NaPbCuO4 (Imma) was studied in DFT-r2SCAN, where its energy separation ΔE to the next valence band equals 0.35 eV. Within r²SCAN+rVV10, monoclinic C8H10N6O2 (P21/c) is found to have an energy separation ΔE to the next valence band of 0.00 eV. Within DFT-r2SCAN, trigonal Tl2Ga2Sb2O7 (P-3m1) is found to have an energy separation ΔE to the next valence band of 0.00 eV. Within r²SCAN+rVV10, monoclinic C10H16BrCuN4Se2 (C2/c) is found to have an energy separation ΔE to the next valence band of 0.00 eV. Within DFT-r2SCAN, cubic rubidium sodium iridium oxide (Rb2NaIrO6) (Fm-3m) is found to have an energy separation ΔE to the next valence band of 0.00 eV. Within DFT-r2SCAN, Nd2GeO5 (P21/c) is found to have an energy separation ΔE to the next valence band of 0.00 eV. LiTl3Ce2S6 (C2/m) was studied in r²SCAN+rVV10, where its energy separation ΔE to the next valence band equals 0.37 eV. tetragonal sodium lithium copper hydride (NaLi2CuH4) (I-42m) was studied in DFT-r2SCAN, where its energy separation ΔE to the next valence band equals 0.36 eV. Within DFT-r2SCAN, monoclinic Sb3O4F (P2/c) is found to have an energy separation ΔE to the next valence band of 0.61 eV. Within DFT-r2SCAN, triclinic calcium bismuth oxide (Ca2Bi2O5) (P-1) is found to have an energy separation ΔE to the next valence band of 0.01 eV. rhombohedral thallium bismuth fluoride (Tl5BiF8) (R-3m) was studied in DFT-r2SCAN, where its energy separation ΔE to the next valence band equals 0.28 eV. Within DFT-r2SCAN, CsB9H14 (P-1) is found to have an energy separation ΔE to the next valence band of 0.00 eV. Within r²SCAN+rVV10, 4H-SnS2 (P63mc) is found to have an energy separation ΔE to the next valence band of 0.02 eV. Within r²SCAN+rVV10, tetragonal thallium gallium aluminum sulfide (Tl2GaAlS4) (I-4) is found to have an energy separation ΔE to the next valence band of 0.50 eV. hexagonal beryllia (BeO) (P63/m) was studied in DFT-r2SCAN, where its energy separation ΔE to the next valence band equals 0.03 eV. Within r²SCAN+rVV10, KDySe2 (R-3m) is found to have an energy separation ΔE to the next valence band of 0.00 eV. monoclinic Cs2SnTeS2 (C2/m) was studied in r²SCAN+rVV10, where its energy separation ΔE to the next valence band equals 0.22 eV. Within r²SCAN+rVV10, monoclinic C6H14Cl2N8Sn (P21/c) is found to have an energy separation ΔE to the next valence band of 0.00 eV. Within DFT-r2SCAN, rhombohedral gallium technetium oxide (GaTc3O12) (R3c) is found to have an energy separation ΔE to the next valence band of 0.00 eV. orthorhombic CsSbPoO6 (Imma) was studied in DFT-r2SCAN, where its energy separation ΔE to the next valence band equals 0.01 eV. trigonal Ba3Bi2 intermetallic (P-3m1) was studied in r²SCAN+rVV10, where its energy separation ΔE to the next valence band equals 0.94 eV. rhombohedral Sr9As4S15 (R3m) was studied in r²SCAN+rVV10, where its energy separation ΔE to the next valence band equals 0.00 eV. monoclinic NaBa4B10O18ClF2 (P21/c) was studied in DFT-r2SCAN, where its energy separation ΔE to the next valence band equals 0.00 eV. Within DFT-r2SCAN, monoclinic CaSbO2Br (P21/m) is found to have an energy separation ΔE to the next valence band of 0.67 eV. Within DFT-r2SCAN, KPH4 (Cmcm) is found to have an energy separation ΔE to the next valence band of 0.80 eV. orthorhombic TlBi3O4I2 (Amm2) was studied in DFT-r2SCAN, where its energy separation ΔE to the next valence band equals 0.15 eV. Within DFT-r2SCAN, monoclinic bismuth magnesium oxide (BiMgO3) (P21/c) is found to have an energy separation ΔE to the next valence band of 0.00 eV. Na2SnS2F2 (C2/m) was studied in DFT-r2SCAN, where its energy separation ΔE to the next valence band equals 0.18 eV. cubic radium difluoride (RaF2) (Fm-3m) was studied in DFT-r2SCAN, where its energy separation ΔE to the next valence band equals 0.00 eV. monoclinic barium aluminum selenide (Ba3Al2Se6) (C2/c) was studied in r²SCAN+rVV10, where its energy separation ΔE to the next valence band equals 0.15 eV. monoclinic potassium thallium tin bromide (K2Tl2SnBr6) (C2/m) was studied in r²SCAN+rVV10, where its energy separation ΔE to the next valence band equals 0.72 eV. Within r²SCAN+rVV10, cubic silver indium zirconium telluride (Ag3InZrTe4) (P-43m) is found to have an energy separation ΔE to the next valence band of 0.18 eV.